β-Ga2O3 in C2/m, pair made of Si incorporated on the Ga sublattice and Zn incorporated on the Ga sublattice (SiGa–ZnGa), charge +1, at a 4-fold site of Ga, C1 symmetry, local vibrational mode: the highest of 4, mainly a stretch of O-Si by PBEsol at r2SCAN's lattice (remark: its lab check passed, but had no case like this) -> harmonic wavenumber 898 cm-1
gaseous Ni(EtCp)(CH3) by PBE0-D3(BJ)//ωB97X-D3(BJ) (remark: the singlet is spin-contaminated, so the true gap may be twice this) -> energy of the singlet relative to the triplet 37.6 kJ/mol